First-principles data

SevenNet-l3i5 (machine-learned potential) predicts that GaAlB3N5 (space group R3m) (under biaxial strain of -0.75% in the (0001) plane) has a volume of 7.8 Å³/atom.
optB86b-vdW gives Mg2YNbO6 (space group R3) (remark: doubtful) a reciprocal of the direction-averaged inverse hole effective mass of 3.978 m0.
optB88-vdW predicts that LiIrGa2 (space group Fm-3m) has a DOS near E_F (about ±0.2 eV) of 0.395 states/eV per atom and a mean magnitude of the group velocity on the Fermi surface of 8.167 10⁵ m/s.
hybrid DFT (HSE06) predicts that NbRh2Hg (space group I4/mmm) has a formation energy from the elements of -0.43 eV per atom.